Computed values

With r2SCAN, we obtain for Cd7Mg8AgTe16 in P1, No. 1 a signed distance to the hull of all other phases (positive above) of 28 meV per atom and a N(EF) of 0.31 per eV per atom.
With r2SCAN+rVV10, we obtain for W3TeSe5 in Cm, No. 8 a signed distance to the hull of all other phases (positive above) of 18 meV per atom.
With r2SCAN+rVV10, we obtain for AlSi12C12NH in P-3m1, No. 164 a signed distance to the hull of all other phases (positive above) of 25 meV per atom.
Calculations on Zn4Ir2Ni3GeSb in Cmmm, No. 65 with r2SCAN yield a signed distance to the hull of all other phases (positive above) of 131 meV per atom and a N(EF) of 0.33 per eV per atom.